Simulation summary

formula  space group  case  method  result  measured
cubic Ir2FeCd  Fm-3m  -  PBEsol  density 15.58 g/cm³; mean distance to the nearest neighbour 2.675 Å; lattice constant a 6.177 Å; mean distance from the Cd site to its 8 nearest neighbours 2.675 Å  -
rhombohedral Y3Ga4N7  R3m  -  HSE06  density 5.396 g/cm³; mean distance to the nearest neighbour 2.022 Å; lattice constant a 3.400 Å; lattice constant c 59.36 Å; mean distance from the Y site to its first shell of neighbours 2.165 Å  -
orthorhombic C5H3At2N  Fmm2  -  r2SCAN+D3(BJ)  density 4.484 g/cm³; mean distance to the nearest neighbour 1.355 Å; lattice constant a 6.812 Å; lattice constant b 17.44 Å; lattice constant c 6.197 Å; mean distance from the At site to its first shell of neighbours 2.227 Å  -
tetragonal Ni9CoFe2  P4/mmm  -  r2SCAN  density 8.953 g/cm³; mean distance to the nearest neighbour 2.476 Å; lattice constant a 3.512 Å; lattice constant c 10.51 Å; mean distance from the Fe site to its 12 nearest neighbours 2.482 Å  -
monoclinic Al9Cu2  P2_1/c  -  r2SCAN  density 3.615 g/cm³; mean distance to the nearest neighbour 2.489 Å; lattice constant a 6.159 Å; lattice constant b 6.269 Å; lattice constant c 8.887 Å; β of the conventional cell 97.86 °  -
tetragonal Au5MgP  P4/mmm  -  r2SCAN  density 13.86 g/cm³; mean distance to the nearest neighbour 2.695 Å; lattice constant a 4.181 Å; lattice constant c 7.130 Å; mean distance from the Au site to its first shell of neighbours 2.792 Å  -
rhombohedral KF2H  R-3m  -  PBEsol  density 1.912 g/cm³; mean distance to the nearest neighbour 1.521 Å; lattice constant a 4.040 Å; lattice constant c 14.40 Å; mean distance from the K site to its 6 nearest neighbours 2.648 Å  KF2H (α, I4/mcm): density 2.37 g/cm³ (relative density)
orthorhombic PdRb2S2  Cmc2_1  -  r2SCAN  density 4.148 g/cm³; mean distance to the nearest neighbour 2.762 Å; lattice constant a 3.655 Å; lattice constant b 12.13 Å; lattice constant c 12.34 Å; mean distance from the Rb site to its first shell of neighbours 3.678 Å  -
tetragonal TiCdRb2O4  I-4  -  r2SCAN  density 4.413 g/cm³; mean distance to the nearest neighbour 2.135 Å; lattice constant a 6.090 Å; lattice constant c 8.019 Å; mean distance from the Rb site to its 4 nearest neighbours 2.896 Å  -
monoclinic SnMgAg2STe3  Cc  -  r2SCAN  density 5.199 g/cm³; mean distance to the nearest neighbour 2.605 Å; lattice constant a 12.34 Å; lattice constant b 8.981 Å; lattice constant c 8.919 Å; β of the conventional cell 90.82 °  -
cubic ZnPd4Hf  F-43m  -  PBEsol  density 11.61 g/cm³; mean distance to the nearest neighbour 2.712 Å; lattice constant a 7.262 Å; mean distance from the Pd site to its 6 nearest neighbours 2.568 Å  -
Ti5S4Se6  Cm  Cm order with 50% unlike pairs  r2SCAN+D3(BJ)  density 4.486 g/cm³; mean distance to the nearest neighbour 2.459 Å; lattice constant a 13.28 Å; lattice constant b 3.479 Å; lattice constant c 13.48 Å; β of the conventional cell 90.48 °  -